First-principles data

Task: estimate the r2SCAN result for B3PAsSb in Imm2 (at 6 GPa).
Answer: longest P–X distance (X = first-shell neighbor) 2.001 Å and volumetric strain -4.019 %

Task: estimate the r2SCAN result for Al$_{4}$P$_{2}$AsSb in Amm2 (+1.5% (001) biaxial strain).
Answer: longest P–X distance (X = first-shell neighbor) 2.459 Å and strain perpendicular to the (001) plane -1.457 %

Task: estimate the r2SCAN result for MnP-type WP in Pnma (+2% uniaxial strain along [100]).
Answer: longest P–X distance (X = first-shell neighbor) 2.868 Å and mean ε$_{trans}$ -0.545 %

Task: estimate the r2SCAN result for MoP2 in C2/m (at 3 GPa).
Answer: longest P–X distance (X = first-shell neighbor) 2.732 Å and volumetric strain -1.568 %

Q: What does r2SCAN give for GaAl$_{2}$BP$_{4}$ in Pmm2 (under 3 GPa pressure)?
A: The longest P–X distance (X = first-shell neighbor) is 2.330 Å and the volumetric strain is -2.793 %.

Task: estimate the r2SCAN result for Ga$_{3}$AlPN$_{3}$ in Pm (ε_[100] = -1.6%, uniaxial).
Answer: longest P–X distance (X = first-shell neighbor) 2.261 Å and mean ε$_{trans}$ 0.336 %

Task: estimate the r2SCAN result for AlB$_{3}$P$_{2}$Sb$_{2}$ in Cmm2 (under 3 GPa pressure).
Answer: longest P–X distance (X = first-shell neighbor) 2.270 Å and volumetric strain -2.723 %

Q: What does r2SCAN give for AgCu$_{2}$PS$_{4}$ in Pmn2$_{1}$ (+1.6% (001) biaxial strain)?
A: The longest P–X distance (X = first-shell neighbor) is 2.095 Å and the strain perpendicular to the (001) plane is -1.081 %.

Q: What does r2SCAN give for Al2B4N3P3 in C222 (-1.5% uniaxial strain along [100])?
A: The longest P–X distance (X = first-shell neighbor) is 2.247 Å and the mean ε$_{trans}$ is 0.484 %.

Task: estimate the r2SCAN result for Ga$_{3}$Al$_{2}$N$_{4}$P in Cm (-1% (010) biaxial strain).
Answer: longest P–X distance (X = first-shell neighbor) 2.260 Å and strain perpendicular to the (010) plane 0.538 %

Task: estimate the r2SCAN result for Co2NiSi3P6 in C2 (at 8 GPa).
Answer: longest P–X distance (X = first-shell neighbor) 2.219 Å and volumetric strain -6.036 %